formula & system & functional & remark & result \\
\hline
α-cristobalite SiO2(101) with 4.9 single silanols per nm² & reaction Al-O-H* + SiMe3(NMe2) → Al-O-SiMe3* + HNMe2 (next cycle's ligand exchange; following O-H* + AlMe3 → O-AlMe2* + CH4 and then O-AlMe2* + H2O → O-AlMe(OH)* + CH4 and then O-AlMe(OH)* + H2O → O-Al(OH)2* + CH4; the grafted Al is bonded to one O and one OH of the surface), 1.63 nm² cell & HSE06-D3(BJ)//r²SCAN+rVV10 with a ωB97M-V cluster correction & not checked against measurements; the starting surface has a lower form & final-state energy with the by-product desorbed, referenced to the isolated reactants -0.88 eV; reaction energy from isolated reactants to adsorbed products (before desorption) -1.08 eV; desorption energy E$_{des}$ of the gaseous product 0.20 eV \\
Cl$_{2}$ on fluorinated cubic bixbyite Y$_{2}$O$_{3}$(111) with F_br at 3.1 nm⁻² & coverage 0.52 per nm², reacted: split into Cl (on Y) and Cl (on O), 1 Cl-Cl bond opened & ωB97M-V//r²SCAN+rVV10 & not checked against measurements; other products may be lower & ΔE$_{ads}$, reactive, from the gas phase (exothermic < 0) -2.16 eV \\
bare CoSi2(111), ending in a Si-Co-Si trilayer & ordered monolayer of the thiol C10H5F17S (R-SH → RS* + ½ H2, R = 1H,1H,2H,2H-perfluorodecyl) & r²SCAN+rVV10 on rev-vdW-DF2 geometries & not checked against measurements; a small difference, which magnifies errors & differential reaction energy per molecule from 2.34 to 2.73 molecules/nm² (negative = favorable) -2.3 eV; differential reaction energy per molecule from 2.73 to 3.28 molecules/nm² (negative = favorable) -2.3 eV \\
α-gallium mononitride & B–F complex (B$_\text{Ga}$–F$_\text{N}$), charge +1, spin 1/2, about C1 symmetry, nucleus: Ga with 4 N at 1.93 to 1.96 Å, 3.15 Å from the atom with the most spin & HSE & this charge is never the stable one & e²qQ/h for ⁶⁹Ga 3.24 MHz; η 0.72; Voronoi spin population of the atom 0.011 electrons; PAW-sphere s spin population of the atom 0.004 electrons; p-projected spin magnetization within the atom's PAW sphere 0.004 electrons; atomic d spin population ρ$_{d}$ (PAW sphere) 0.002 electrons \\
isolated slab with 6 metal-atom layers built from bulk P42/nmc ZrO$_{2}$ in the (101) orientation & indexed on a 3.6 × 3.6 × 5.2 Å cell, with 2 H2O taken up on each face, doped with 1 Ti for Zr per 45 Å² cell, dopants in the middle layers & one-shot HSE06 on r²SCAN+rVV10 orbitals and geometries & not checked against measurements; sensitive to the arrangement of H; the k-mesh can miss a band edge & ionisation potential averaged over the two faces 7.64 eV; EA (average of both surfaces) 2.15 eV; calculated VBM–CBM gap (counting any surface states) 5.49 eV \\
the reaction Ti(CH2)* → Ti* + CH2* on Si/Ti-terminated C54-TiSi2(131) (axes a < b < c) & - & rev-vdW-DF2 & this method puts whole depositions too far uphill & Δ$_{r}$E for separately adsorbed species -0.07 eV \\
fluorine transfer from adsorbed Al(CH$_{3}$CH(CH$_{2}$)CH$_{3}$)F to the Al-terminated NiAl(100) surface leaving adsorbed Al(CH$_{3}$CH(CH$_{2}$)CH$_{3}$) & - & optB88-vdW//rev-vdW-DF2 & this method puts whole depositions too far uphill & Δ$_{r}$E for separately adsorbed species -0.40 eV \\
MgZnO$_{2}$ (Pmc21) with 6.25% of the Zn sites occupied by Ta (1.3×10²¹ cm⁻³) & ordered (non-random) alloy, ordered array of neutral dopants, undoped-host r2SCAN cell, site point group Cs, SOC off & HSE06 on r²SCAN geometries & not checked against measurements & calculated E$_{g}$ (undoped host) 3.844 eV \\